Calculated properties

GeMn5Si2 (space group Amm2), (0 1 0)-oriented surface by r2SCAN -> vacuum work function 4.78 eV
C4HfZr4 (space group I4/m) by r2SCAN -> V/N 14.5 Å³/atom
Pd4Rh (space group I4/m) by r2SCAN -> bulk modulus K 195 GPa
LiTi3O6 (space group Cm) by r2SCAN -> ΔH_f -3.16 eV atom⁻¹
BeCd4Te5 (space group I-4) by HSEsol -> ΔH_f -0.52 eV atom⁻¹
Sm2NiPtO6 (space group P21/c), temperature: 300, grain: 50, mass of: Sm, mass: 40.1 by Boltzmann equation in r2SCAN+U, with Sm's mass set to 40.1 -> mean phonon Γ/ω at room temperature (r2SCAN+U BTE, atomic mass of one species altered) 1.68 %, fraction of κ_L due to wave-like tunneling at room temperature from the r2SCAN+U Boltzmann transport equation with one element's atomic mass altered 7.48 %, four-phonon scattering fraction for heat-carrying phonons at room temperature (BTE, r2SCAN+U, one element's mass changed) 6.6 %, mean free path above which phonons carry half of the heat at room temperature (Boltzmann transport equation, r²SCAN+U, altered mass for one element) 24.8 nm
Ca4Se3Te (space group R3m) by Boltzmann equation in r2SCAN+rVV10 -> wave-like tunneling fraction of the lattice thermal conductivity at room temperature from the Boltzmann transport equation with r2SCAN 4.25 %, ratio of largest to smallest principal lattice thermal conductivity at room temperature from the phonon Boltzmann equation at the r²SCAN level 2.32, lowest principal lattice thermal conductivity at room temperature from the phonon Boltzmann equation with r2SCAN force constants 1.23 W m-1 K-1, mean phonon Γ/ω at room temperature (r2SCAN BTE) 2.10 %, r2SCAN BTE lattice thermal conductivity at room temperature, averaged over x, y and z 2.31 W m-1 K-1, mean phonon thermal conductivity κ_ph at room temperature and 20 nm grain size calculated using r2SCAN with van der Waals corrections 1.44 W m-1 K-1
PtZr (space group Cmcm) by optB86b-vdW -> ΔH_f -1.12 eV atom⁻¹; vs experiment: formation enthalpy = -190 kJ/mol
AsCa2NZn (space group P21/m) by HSE06+D3 -> calculated smallest direct gap 1.87 eV, ρ 4.18 g/cc, decomposition energy ΔE_d (compound minus competing phases) -20 meV per atom
Ni6Ir7 (space group R-3m) by r2SCAN -> ρ 15.00 g/cc, decomposition energy ΔE_d (compound minus competing phases) 437 meV per atom, cohesive energy of the solid 5.57 eV atom⁻¹, electronic density of states at the Fermi level N(E_F) 1.07 per eV per atom
CdCu2SeSnTe3 (space group Cm) by Meep, on r2SCAN+rVV10 with the gap of HSE06 -> polarization extinction ratio (PER) of the wire grid at 365 nm 18.4 dB, 365 nm transmittance as a wire-grid polarizer 71 %
GdTe4U (space group Imm2) by r2SCAN -> V/N 31.6 Å³/atom
Bi4Fe3MnO12 (space group P1) by r2SCAN+U -> V/N 12.6 Å³/atom
As4BaCu2 (space group Fddd), (1 1 5)-oriented surface by r2SCAN -> vacuum work function 4.26 eV
NiCu2Zn (space group P4/mmm) by r2SCAN with the coupling to phonons -> r2SCAN electronic specific heat coefficient γ, including any spin-orbit correction 2.54 mJ/(mol K²)
AlC3NSi3 (space group Pm), (0 1 3)-oriented surface by r2SCAN -> surface energy per unit area 2.72 J/m²